Calculated properties

adsorbate-free Ir(111) surface, ordered monolayer of the thiol C4H10S (R-SH → RS* + ½ H2, R = butyl), surface density 3.93 molecules per nm², 1 in each cell by r²SCAN+rVV10 on rev-vdW-DF2 geometries (remark: not checked against measurements; a thicker slab probably binds a little more strongly) => reaction energy per molecule (from the uncoated surface and the gas, negative if favourable) -2.19 eV
diamond-cubic Ge (Fd-3m), P on Ge's site next to Si on Ge's site, at the measured lattice, charge +1, atom: Ge with 1 P at 2.43 Å and 3 Ge at 2.46 to 2.47 Å, 2.4 Å from the defect by r²SCAN ΔSCF (remark: such values missed their lab check; one k-point can split like atoms by about 0.3 eV) => core-level Ge 2p binding-energy shift (relative to the perfect crystal) 0.61 eV, initial-state part of the Ge 2p shift (relative to the perfect crystal) 0.57 eV, final-state (screening) part of the Ge 2p shift (relative to the perfect crystal) 0.04 eV
gaseous SiH3N(CH3)2, 10 Pa diluted in 100 Pa N$_2$ by unimolecular rate theory on PBE0-D3(BJ) (remark: the same calculation in ωB97M-V missed its lab check on main-group rates) => log10 of the total one-step unimolecular decomposition rate in s⁻¹ (100 °C) -20.7, log10 of the total one-step unimolecular decomposition rate in s⁻¹ (200 °C) -13.4, log10 of the total one-step unimolecular decomposition rate in s⁻¹ (300 °C) -8.7, log10 of the total one-step unimolecular decomposition rate in s⁻¹ (400 °C) -5.3, temperature at which the total one-step unimolecular decomposition rate reaches 0.01 s⁻¹ 540 °C
single ruthenium solute atom on a substitutional site 4.1 Å below the (111) surface of copper by rev-vdW-DF2 => height of Ru above the clean surface's top atoms -4.11 Å, displacement of Ru from the lattice site 0.04 Å, distance from Ru to the nearest Cu 2.57 Å, Bader charge of Ru -0.22 e, largest displacement of a host atom 0.05 Å
a Si dangling bond (backed by three N) near the interface of Si3N4 on the polar faces of GaN, 5.1 Å into the amorphous Si3N4 from interface 2, the N face, (000-1), of GaN against Si3N4, total charge +1, reaction: Si-H + H on an anion → bare Si + H2 by HSE06 hybrid DFT (remark: one path at one site in one model; the H2 is bound to the site; not checked against measurements) => energy of the initial state relative to the neutral dangling bond alone, H2 in the gas and a hole at the valence edge of GaN -3.90 eV, energy of the transition state relative to the neutral dangling bond alone, H2 in the gas and a hole at the valence edge of GaN -1.79 eV, energy of the final state relative to the neutral dangling bond alone, H2 in the gas and a hole at the valence edge of GaN -1.87 eV
a polycrystalline C54 TiSi2 interconnect line with a 1 nm nonconducting liner, trench twice as deep as wide, 295 K, diffuse walls, grains as long as the conductor is wide by r²SCAN + a Boltzmann-Landauer line model (remark: not checked against measurements; some of the line model's inputs missed their lab checks) => resistance per length (8 nm wide trench) 6610 Ω/μm, resistance per length (10 nm wide trench) 3130 Ω/μm, resistance per length (15 nm wide trench) 890 Ω/μm, resistance per length (20 nm wide trench) 388 Ω/μm, resistance per length (50 nm wide trench) 35.8 Ω/μm, resistance per length (12 nm wide trench) 1750 Ω/μm
host O atom near the interface of a-HfO$_2$ on a-InGaZnO$_4$, 5.6 Å into the amorphous HfO2 from interface 2, total charge +1, reaction: among the atoms of O-H, a step that breaks O-H and forms Zn-O, Hf-O, Hf-H and O-H by HISS (remark: one path at one site in one model; not checked against measurements) => reaction energy (final less initial state) -0.41 eV
[Ru(C$_2$HO$_4$)(H$_2$O)$_5$]²⁺ = [Ru(C$_2$O$_4$)(H$_2$O)$_4$]⁺ + H$_2$O + H⁺ (aqueous), ligand, in any protonation state: oxalate by PBE0-D3(BJ)/SMD//B3LYP-D4 with no outer waters and a literature proton hydration energy (remark: the same calculation in ωB97M-V/SMD missed its lab check; the method's mean absolute error on like measurements is 4.1 log units) => pKa at 25 °C -8.0